Calculated properties

Q: What does r2SCAN give for trigonal TiSi3NbC5 (P3m1, No. 156) (+1% uniaxial deformation along [0001])?
A: The mean transverse strain is -0.216 %.

Task: estimate the r2SCAN result for tetragonal Mo2Co (I4/mcm, No. 140) (-2.25% uniaxial deformation along [110]).
Answer: mean transverse strain 0.785 %

Q: What does PBEsol give for orthorhombic NdNiAl2 (Cmcm, No. 63) (+1% uniaxial deformation along [001]) (remark: doubtful: the cells may be in different spin or electronic states, so their differences needn't come from the stated change)?
A: The mean transverse strain is -0.247 %.

Q: What does HSE06 give for rhombohedral Ga2Al5P7 (R3m, No. 160) (-1% uniaxial deformation along [11-20])?
A: The mean transverse strain is 0.217 %.

Task: estimate the r2SCAN result for rhombohedral BiVCl6 (R-3, No. 148) (-2% uniaxial deformation along [0001]).
Answer: mean transverse strain 0.774 %

Task: estimate the r2SCAN+rVV10 result for h-boron nitride (P63/mmc, No. 194) (+1% uniaxial deformation along [1-100]).
Answer: mean transverse strain -0.070 %

Task: estimate the PBEsol result for YGe2TaO8 (I-4m2) (+3% uniaxial strain along [001]).
Answer: mean transverse strain -0.924 %

Q: What does PBEsol give for ErIrSi3 (I4mm) (-1.6% uniaxial strain along [001])?
A: The mean transverse strain is 0.607 %.

Q: What does r2SCAN give for tetragonal V3Pd2Pt (P4/mmm, No. 123) (+1.6% uniaxial deformation along [110])?
A: The mean transverse strain is -0.590 %.

Q: What does HSE06 give for trigonal silver aluminum sulfide (P3m1, No. 156) (-0.5% uniaxial deformation along [11-20])?
A: The mean transverse strain is 0.129 %.

Task: estimate the r2SCAN+D3(BJ) result for rhombohedral Sn2PSe2 (R-3m, No. 166) (-0.8% uniaxial deformation along [11-20]).
Answer: mean transverse strain 0.226 %

Task: estimate the r2SCAN result for tetragonal Ta5W4Mo (P4/mmm, No. 123) (+3% uniaxial deformation along [110]).
Answer: mean transverse strain -1.018 %

Q: What does HSE06 give for rhombohedral Pb2CoTeO6 (R-3, No. 148) (+2.4% uniaxial deformation along [0001])?
A: The mean transverse strain is -0.742 %.

Q: What does r2SCAN give for trigonal In3Ga3P5As (P3m1, No. 156) (-1% uniaxial deformation along [1-100])?
A: The mean transverse strain is 0.246 %.

Task: estimate the r2SCAN result for tetragonal TaNbMn2Ni4 (P4/mmm, No. 123) (+0.5% uniaxial deformation along [001]).
Answer: mean transverse strain -0.190 %

Q: What does r2SCAN give for trigonal In2Ga2N3As (P3m1, No. 156) (+1.6% uniaxial deformation along [0001])?
A: The mean transverse strain is -0.416 %.